First-principles data

monoclinic HfO2, In dopant on a Hf site adjacent to a Ta dopant on a Hf site, charge +1, spin 1/2, about C1 symmetry, nucleus: Hf with 7 O at 2.04 to 2.23 Å, 2.23 Å from the atom with the most spin
functional: DD-PBE0 on HSE06 geometries
remark: the isotropic part lacks core polarization
isotropic ¹⁷⁷Hf hyperfine coupling a: -14.4 MHz
axial ¹⁷⁷Hf hyperfine coupling b (A∥ = a + 2b): -0.69 MHz

HfZrO4 (Pc, No. 7), Al dopant on a Zr site adjacent to a Ti dopant on a Hf site, polar orthorhombic phase, Hf and Zr in alternate (001) planes, charge 0, spin 1/2, about C1 symmetry, nucleus: Hf with 7 O at 2.00 to 2.31 Å, 2.31 Å from the atom with the most spin
functional: HSE06
remark: a lower, rearranged state exists; the isotropic part lacks core polarization
isotropic ¹⁷⁷Hf hyperfine coupling a: -12.7 MHz
axial ¹⁷⁷Hf hyperfine coupling b (A∥ = a + 2b): -0.25 MHz

HfSiO4 (I41/amd), B on Si's site next to a vacancy of O, charge +2, spin 1/2, about Cs symmetry, nucleus: Hf with 8 O at 2.10 to 2.31 Å, 4.07 Å from the atom with the most spin
functional: HSE06
remark: the isotropic part lacks core polarization
isotropic ¹⁷⁷Hf hyperfine coupling a: -8.20 MHz
axial ¹⁷⁷Hf hyperfine coupling b (A∥ = a + 2b): 0.87 MHz